WMg$_{3}$O$_{6}$ [R3, no. 146]
functional: HSE06 hybrid DFT
computed energy band gap: 4.84 eV

V$_{8}$KO$_{20}$ [Pmm2, no. 25]
functional: r²SCAN+U
D$_{calc}$: 3.25 g/cm³
decomposition energy (negative if stable): 21 meV per atom
N(E$_{F}$): 0.06 per eV per atom